DFT results

TaAlSn [Imma, no. 74] / r2SCAN-L (remark: doubtful: the cell and its end members may not have kept one structure) / energy relative to the composition-weighted average of TaSn2 and TaAl2 in their I4/mcm forms 43.58 meV/atom
Ta2AlSn3 [Fmm2] / PET-OMat-S (machine-learned potential) (remark: doubtful: the cell and its end members may not have kept one structure) / energy relative to the composition-weighted average of TaSn2 and TaAl2 in their I4/mcm forms 54.26 meV/atom